DFT results

compound	space group	case	theory	remark	result	lab value
orthorhombic ordered W0.25Mo0.75	Ibam, #72	(110) face	DFT-r2SCAN	perhaps lowered by a distortion	surface energy γ 2.72 J/m^2	-
monoclinic BiScSe3 (bismuth scandium selenide)	P21/m, #11	-	strained cells' stresses (r²SCAN+rVV10)	-	longitudinal modulus used as AMSET input 64 GPa	-
tetragonal Cu2GaBS4	I-4, #82	-	DFT-r2SCAN	-	magnetic moment per atom 0.00 Bohr magnetons per atom	-
monoclinic Ag2Al2Te3S	C2, #5	-	r²SCAN+rVV10	-	V/N 27.6 Å^3/atom	-
BaSbSe2F	P-1	-	HSE06, with r²SCAN's spin-orbit correction	-	computed energy gap of the photodiode's absorbing layer 1.79 eV	-
orthorhombic BiNiTe (bismuth nickel telluride)	Pmn21, #31	-	r²SCAN+rVV10	-	crystallographic density Dx 9.53 g/cm^3; energy relative to competing phases -23 meV/atom; crystal binding energy relative to isolated atoms 3.50 eV per atom; DOS at EF 0.59 per eV per atom	-
orthorhombic CaHfO3	Pnma, #62	-	first-order quasi-harmonic phonons in HSE06 (with r²SCAN's k-mesh correction)	-	quasi-harmonic atomic volume at room temperature (HSE06) 12.86 Å^3/atom; fraction of the positive expansion contribution compensated by NTE modes (mode Grüneisen parameter γi < 0) at room temperature, calculated with HSE06 0.00 %; lattice thermal expansion coefficient (1/a)(da/dT) at room temperature using HSE06 2.8 ppm/K; b-axis CTE (HSE06, 300 K) 9.1 ppm/K; thermal expansion coefficient along the c axis at room temperature (HSE06) 12.3 ppm/K; minimum linear thermal expansion coefficient over all directions at room temperature (HSE06) 2.8 ppm/K	linear thermal expansion coefficient = 7 10⁻⁶/K (283 to 1573 K)
monoclinic Ca5P8 (calcium phosphide)	C2/m, #12	-	DFT-r2SCAN	-	largest eigenvalue of κ_lat (r2SCAN, phonon BTE, T = 300 K) 5.88 W m⁻¹ K⁻¹; r2SCAN lattice thermal conductivity for 50 nm grains normalized to the bulk value at room temperature 60.2 %	-
triclinic AgZn3GaS5 (silver zinc gallium sulfide)	P1, #1	-	r²SCAN+rVV10	-	heat of formation -0.82 eV per atom	-
kesterite Ag2ZnGeS4	I-4	-	r²SCAN, at 300 K with vibrations	-	vibrationally corrected r²SCAN volume at room temperature 21.67 Å^3/atom	-
trigonal La6N5 (lanthanum nitride)	P-3m1, #164	-	r²SCAN+rVV10	-	computed E_gap 0.00 eV	-
CaFeO4	I41/a	-	Boltzmann equation in r²SCAN	-	r2SCAN BTE coherent share of κ_lat at room temperature 13.39 %; r2SCAN average phonon linewidth-to-frequency ratio at room temperature 2.8 %	-
Gd2W3O12	Pbcn	-	DFT-HSE06	-	computed E_gap 6.19 eV	-
chalcopyrite ZnSiAs2	I-42d	-	a thermal average over PBEsol's bands (fitted to HSE06's, with spin-orbit coupling)	-	HSE06 hole conductivity mass m*_cond 0.381 m_0	-
Mg2Ni3Zn	P63/mmc	-	DFT-r2SCAN	-	crystallographic density Dx 5.99 g/cm^3; energy relative to competing phases 1 meV/atom; crystal binding energy relative to isolated atoms 3.35 eV per atom; DOS at EF 0.69 per eV per atom	-
cubic ordered Cd0.25Zn0.75Se	P-43m, #215	-	DFT-r2SCAN	-	dimensionless Fröhlich parameter α (electrons) 0.39; binding energy of the large electron polaron 11.3 meV; Fröhlich polaron mass for electrons 0.126 m_0; hole Fröhlich coupling constant α 0.96; Fröhlich polaron binding energy for holes 27.9 meV; effective mass of the large hole polaron 0.954 m_0	-